Computed values

Formula	Symmetry	System	Theory	Result
ordered Ge0.375Si0.625	Cmm2, No. 35	-	PBE	unit-cell edge length a 7.880 Å; b-axis lattice constant 7.890 Å; length of lattice vector c 5.576 Å; volumetric mass density 3.432 g/cc; average nearest-neighbor distance 2.400 Å; shortest Ge–neighbor distance in the first coordination shell 2.425 Å
MgCdZn2S4	P3m1	+1% biaxial strain in the (0001) plane	PBEsol	unit-cell edge length a 3.950 Å; length of lattice vector c 12.82 Å; volumetric mass density 3.794 g/cc; average nearest-neighbor distance 2.380 Å; shortest S–neighbor distance in the first coordination shell 2.322 Å; first-shell S bond distance (max.) 2.519 Å